First-principles data

TiPtSi2 [Pmn21] by DFT (PBE) -> density of states within about 0.2 eV of the Fermi energy 0.439 states/eV per atom
NbO$_2$ [I4$_1$/amd], under an applied pressure of 9 GPa by DFT (PBE) -> density of states within about 0.2 eV of the Fermi energy 0.234 states/eV per atom